* (100)-oriented Ba₈La surface (I4/mmm, #139), 6.3 Å slab: r2SCAN meta-GGA surface energy 0.4 J m⁻²
* (001)-oriented Ti₅TaRu₆ surface (Immm, #71), 13.0 Å slab: HSE06 hybrid DFT (remark: doubtful: it includes the strain energy of another functional's geometry) surface energy 2.8 J m⁻²
* (110)-oriented Ti₄TaRu₃Al₂ surface (P4mm, #99), 6.4 Å slab: HSE06 hybrid DFT (remark: doubtful: it includes the strain energy of another functional's geometry) surface energy 2.2 J m⁻²
* (001)-oriented cubic CaZrF₆ surface, 4.3 Å slab: r2SCAN meta-GGA surface energy 0.4 J m⁻²
* (100)-oriented GdCuOSe surface (P4/nmm, #129), 5.8 Å slab: SevenNet-0 (machine-learned potential) surface energy 0.8 J m⁻²
* (101̄0)-oriented SrPdIn surface (P6̄2m, #189), 19.6 Å slab: HISS (remark: doubtful: it includes the strain energy of another functional's geometry) surface energy 0.7 J m⁻²
* (112̄0)-oriented Mn₂Fe₅Co surface (R3m, #160), 6.0 Å slab: MEAM (force field) surface energy 2.1 J m⁻²
* (100)-oriented HfZr₂N surface (Cmc2₁, #36), 8.0 Å slab: vdW-DF3-opt1 (remark: doubtful: it includes the strain energy of another functional's geometry) surface energy 2.3 J m⁻²